Calculated properties

Formula & Case & Method & Remark & Result \\
\hline
amorphous SiO2 with 4.1 OH/nm² & reaction O-H* + O-Co(C5H5)* → (O)2Co* + CpH (later ligand exchange; following O-H* + CoCp2 → O-Co(C5H5)* + CpH; the grafted Co is bonded to one O and one OH of the surface), periodic surface cell, 1.45 nm² & transition-state theory on RPBE//r2SCAN+rVV10 & r2SCAN+rVV10 missed its lab check on barriers; a spin crossing wasn't calculated; one patch of a glass that a learned potential made; the products lie above the transition state & decadic logarithm of the kinetic constant for passing over the barrier, k in s⁻¹, at 100 °C -4.7; decadic logarithm of the kinetic constant for passing over the barrier, k in s⁻¹, at 200 °C -0.9; decadic logarithm of the kinetic constant for passing over the barrier, k in s⁻¹, at 300 °C 1.5; decadic logarithm of the kinetic constant for passing over the barrier, k in s⁻¹, at 400 °C 3.2 \\
hydroxylated anatase TiO2(001) with 4.7 terminal OH/nm² & reaction O-H* + TiCl4 → O-TiCl3* + HCl (first ligand exchange), periodic surface cell, 1.28 nm² & transition-state theory on ωB97M-V//r2SCAN+rVV10 & r2SCAN+rVV10 missed its lab check on barriers; a more strongly bound state lies off this path; other bonds change too; the products lie above the transition state & log10 k (s⁻¹) for barrier crossing from the adsorbed state, 100 °C 9.8; log10 k (s⁻¹) for barrier crossing from the adsorbed state, 200 °C 10.4; log10 k (s⁻¹) for barrier crossing from the adsorbed state, 300 °C 10.8; log10 k (s⁻¹) for barrier crossing from the adsorbed state, 400 °C 11.1 \\